Calculated properties

ordered VS1.5Se0.5, free-standing 2D crystal, cell parameters taken from Sn2S3Se by PBE => density of states within about 0.2 eV of the Fermi level 0.608 states/eV per atom, spin polarisation near the Fermi level 99.52 %, largest spin moment on one atom 1.290 μB